{"formula": "As3B5Sb2", "sg": "C2", "case": "(100) surface, 3.9 Å film", "xc": "LDA", "remark": "doubtful: it includes the strain energy of another functional's geometry", "surface energy [J/m2]": 1.7}
{"formula": "ordered Ga0.5In0.5As", "sg": "Pmc21", "case": "(110) surface, 7.2 Å film", "xc": "PET-OMat-S (machine-learned potential)", "surface energy [J/m2]": 0.4}
{"formula": "CdO3Sr2", "sg": "Immm", "case": "(100) surface, 10.6 Å film", "xc": "HSE06", "surface energy [J/m2]": 1.2}
{"formula": "Cu2FeSnS4", "sg": "I-42m", "case": "(100) surface, 13.5 Å film", "xc": "LDA", "remark": "not the ground state", "surface energy [J/m2]": 1.0}